First-principles data

* N$_2$ interstitial in amorphous Ga-Zn oxide with a cation ratio of Ga:Zn = 1:1, averaged over sites neighbouring voids: DD-PBE0 (remark: a learned potential made the glass; not checked against measurements; a lower hop is often missed; one hop doesn't show how mobile it is) lowest single-hop diffusion barrier for N$_2$ (q = 0) 1.55 eV